At the r2SCAN+rVV10 with HSE06 band edges level, Fm3̄m Rb₂S(111) deposited on Fd3̄m Si(100), coincidence cell 3 shows a band offset VBM(Rb₂S) − VBM(Si) of -1.82 eV and a band offset CBM(Rb₂S) − CBM(Si) of 0.0268 eV.
According to r2SCAN+rVV10 with HSE06 band edges, F4̄3m NbRuSb(100) deposited on P4/nmm BaHCl(001) has a band offset VBM(NbRuSb) − VBM(BaHCl) of 2.72 eV and a band offset CBM(NbRuSb) − CBM(BaHCl) of -0.716 eV.